Computed values

We ran r2SCAN+rVV10 on Zn substituting for Ga (next to 1 In, 2 S and 1 Se) in a sheet of In3Ga3SSe5 (1 in 9) (remark: doubtful: it includes the strain energy of another functional's geometry) and found that its ΔE<sub>sub</sub> is 0.77 eV. We ran GGA-PBEsol on a Te-for-As substitution (Te<sub>As</sub>) in orthorhombic Sr<sub>3</sub>AsSb (Pmmn, #59) (site fraction 1/6) and found that its ΔE<sub>sub</sub> is -0.28 eV.